Q: What does a fit to the RPA's screening (on r²SCAN's bands) give for Cu₂ZnSiSe₄ (copper zinc silicon selenide) in Pmn2₁?
A: The range-separation parameter μ is 1.24 Å⁻¹.